First-principles data

Calculations on Nb$_{2}$BAs (P6$_{3}$/mmc, no. 194) with HISS yield a density of states within about 0.2 eV of the Fermi level of 0.228 states/eV per atom, a shear modulus (Hill average) of 147.5 GPa, a Young's modulus (Hill average) of 361.8 GPa, an elastic constant C11 of 355.0 GPa, an elastic constant C12 of 130.9 GPa and an elastic constant C13 of 151.7 GPa.
With HSE06, we obtain for MnFe2Si (Fm-3m) a density of states within about 0.2 eV of the Fermi level of 0.659 states/eV per atom, a spin polarisation near the Fermi level of -60.33 % and a largest spin moment on one atom of 3.411 μB.
Calculations on CaMg$_{2}$Al$_{2}$ (I4/mmm, no. 139) with GGA-PBEsol yield a density of states within about 0.2 eV of the Fermi level of 0.469 states/eV per atom.
Calculations on Sr$_{2}$FeCuO$_{6}$ (R$\bar{3}$, no. 148) with GGA-PBEsol yield a density of states within about 0.2 eV of the Fermi level of 0.464 states/eV per atom, a spin polarisation near the Fermi level of -32.75 % and a largest spin moment on one atom of 2.330 μB.
Calculations on NiCu$_{3}$ (Pmmm, no. 47) with HISS yield a density of states within about 0.2 eV of the Fermi level of 0.262 states/eV per atom and a mean Fermi velocity of 8.886 10⁵ m/s.
With r2SCAN+SOC, we obtain for ZrTiZn (P4/nmm) (on the lattice of ZrTiCu) a density of states within about 0.2 eV of the Fermi level of 0.998 states/eV per atom.
Calculations on cubic perovskite BaMoO3 (Pm-3m) (-2% uniaxial strain along [111]) with r²SCAN yield a density of states within about 0.2 eV of the Fermi level of 0.377 states/eV per atom, an energy relative to the unstrained cell of 4.065 meV/atom and a uniaxial stress, positive in tension of -4.976 GPa.
Calculations on AuPd$_{4}$ (I4/mmm, no. 139) with HSE06 yield a density of states within about 0.2 eV of the Fermi level of 0.819 states/eV per atom.
With rSCAN, we obtain for rocksalt aluminium phosphide (Fm$\bar{3}$m, no. 225) a density of states within about 0.2 eV of the Fermi level of 0.289 states/eV per atom and a mean Fermi velocity of 6.308 10⁵ m/s.
With GGA-PBEsol, we obtain for Y$_{4}$SiGeS$_{2}$ (I$\bar{4}$m2, no. 119) (remark: doubtful: the average over energy may be far from the value at the Fermi level itself, and can even change the other way) a density of states within about 0.2 eV of the Fermi level of 0.235 states/eV per atom.
Calculations on PrRuSi (P4/nmm, no. 129) with r²SCAN yield a density of states within about 0.2 eV of the Fermi level of 0.660 states/eV per atom.
With mBEEF, we obtain for ZrNbRu (I4mm, no. 107) a density of states within about 0.2 eV of the Fermi level of 0.398 states/eV per atom and a mean Fermi velocity of 5.974 10⁵ m/s.